UPt2 (Cmcm); r2SCAN meta-GGA; site magnetic moment (max.): 1.89 Bohr magnetons; saturation magnetization: 0.00 T; absolute spin polarisation at the Fermi level: 0.0 %; energetic preference for ferromagnetism over the lowest-lying alternative ordering: -15 meV per magnetic atom
half-Heusler NiTbSb (F4̄3m), H at an interstitial site; r2SCAN meta-GGA (remark: 4f moments left out); binding energy of an extra hydrogen atom to the host lattice: -0.72 eV; relaxation volume of one H interstitial: 5.9 Å^3; change in the cell's net magnetic moment due to a single hydrogen interstitial: 0.00 Bohr magnetons